Q: What does rMS-RPBEl give for the Co_Ru^{0} defect in Ti3MoRuCo [P4mm] (24-atom host supercell)?
A: The density of states within about 0.4 eV of the Fermi level is 0.781 states/eV per atom.

Q: What does vdW-DF3-opt1 give for Ti4AlC3 [P63/mmc]?
A: The density of states within about 0.4 eV of the Fermi level is 0.292 states/eV per atom.